{"compound": "La(001)/YF3(111) interface", "method": "r²SCAN+rVV10 with HSE06 band edges", "electron injection barrier [eV]": 2.63}